| Compound | Symmetry | System | Functional | Result |
|---|---|---|---|---|
| Sc3RhGaAl2Sn2 | Amm2, orthorhombic | - | r²SCAN | energy of formation -0.8 eV/atom |
| CdZn2S2Te | P3m1 | (11-20) surface, 10.2 Å film | r2SCAN+D3(BJ) | electron affinity 3.8 eV |